Simulation summary

| Compound | System | Functional | Remark | Result |
|---|---|---|---|---|
| amorphous Al2O3 with 7.2 OH per nm² | surface O atom (bonded to H and 2 Al; donating an H bond to O; 2.5 Å below the adsorbate-free surface's top heavy atom) beside intact adsorbed SiCl4, coverage 0.90 per nm² | r2SCAN+rVV10 | one small patch, and a learned potential made the glass; the surface is metastable, as it has a lower form; a bond of the surface opens | d_O-H 1.00 angstrom; minimum bond distance r$_{min}$(O–Al) 1.79 angstrom; O-Al bond length (max) 1.80 angstrom; H···O distance of the donated hydrogen bond 1.75 angstrom |
| hydroxylated α-cristobalite SiO$_2$(101) (single silanols, 4.9 OH/nm²) | O atom (in Cl3H2HfO3Zr; bonded to H, Hf and Zr) of the adsorbed product of the step Hf-O-H* + ZrCl4 → Hf-O-ZrCl3* + HCl (earlier: HfCl4 binds at O-H and loses Cl as HCl, then H2O replaces the grafted group's Cl with OH, releasing HCl (three times)), areal coverage of 0.61 per square nanometer | r2SCAN+rVV10 | the product may have lower forms | d_O-H 0.96 angstrom; d_O-Hf 2.07 angstrom; d_O-Zr 2.23 angstrom; height h above the top non-H atom of the adsorbate-free slab 2.4 angstrom |
| OH-terminated m-HfO$_2$($\bar{1}$11) (terminal OH: 2.3 nm⁻², bridging OH: 2.3 nm⁻²) | surface O atom (bonded to H and Hf, and to Si of the adsorbate; 0.2 Å above the adsorbate-free surface's top heavy atom) beside intact adsorbed Si(nPr)Cl3, areal coverage of 0.76 per square nanometer | r2SCAN+rVV10 | at best metastable, as a reacted form is lower | d_O-H 0.98 angstrom; d_O-Hf 2.30 angstrom; O–Si bond length to the adsorbate 1.71 angstrom |